Calculated properties

Formula  System  Functional  Distance from Ca to O (the 3 nearest O) [Å]  Stretching force constant between Ca and O (the 3 nearest O) [eV/Å²]  Distance from Ca to O (the 4th nearest O) [Å]  Stretching force constant between Ca and O (the 4th nearest O) [eV/Å²]
zincite (ZnO)  Ca_Zn, zero net charge  DFT-r2SCAN  2.19  7.0  2.22  5.9